## Si3N4, recoiling Si atom, β-Si3N4 structure, bonded to 4 N, 182-atom cell at 0 K, kicked along [-0.54 0.06 0.49 -1], 34° from pointing at a bonded neighbour, on a line that passes 0.3 Å from the Si atom 3.0 Å ahead, one trajectory after a recoil of 97.2 eV
r2SCAN molecular dynamics results
PKA displacement at t = 36.7 fs: 3.76 Å
PKA displacement at t = 55.52 fs: 4.11 Å
PKA displacement at t = 82.2 fs: 3.72 Å
PKA displacement at t = 123.4 fs: 3.01 Å
PKA displacement at t = 184.29 fs: 3.09 Å
PKA displacement at t = 275.06 fs: 3.65 Å

## molybdenum sulfide (MoS2), Mo primary knock-on atom (PKA), 2H stacking, PKA with 6 bonded S, 150-atom cell, 0 K, lattice from r2SCAN+rVV10, launched along [-1 0.73 0.27 -0.02] (55° from a bonded neighbour), path 0.8 Å from the Mo atom 3.1 Å in front, one trajectory with 42.8 eV recoil energy
r2SCAN molecular dynamics results
PKA displacement at t = 6.13 fs: 0.56 Å
PKA displacement at t = 10 fs: 0.89 Å
PKA displacement at t = 14.1 fs: 1.23 Å
PKA displacement at t = 20.09 fs: 1.67 Å
PKA displacement at t = 29.91 fs: 2.19 Å
PKA displacement at t = 46.35 fs: 2.67 Å